Calculated properties

According to rev-vdW-DF2//r²SCAN+rVV10, the reaction O-H* + Ru(tmm)(CO)3 → O-Ru(CO)3(tmm·H)* (Ru(tmm)(CO)3 = tricarbonyl(trimethylenemethane)ruthenium) at a full inhibitor layer of butylphosphonic acid (bound by BuPO3H2 + OH* → PC4H10O3* + H2O; 0.7 per nm²) on methylated amorphous SiO2 with 2.8 × 10¹⁴ Si-CH3/cm² and 1.4 × 10¹⁴ OH/cm² (SiOCH model) (surface cell area 1.45 nm²) (remark: not checked against measurements; one patch of a glass that a learned potential made; the slab may have a lower form) has a transition-state energy (relative to the separated reactants) of 0.93 eV, an activation barrier (from the adsorbed state) of 1.44 eV, a shift of the transition-state energy by the inhibitor (inhibited less uninhibited surface, each at its best site) of 0.46 eV and a reaction energy (from the separated reactants to the adsorbed products) of -0.02 eV.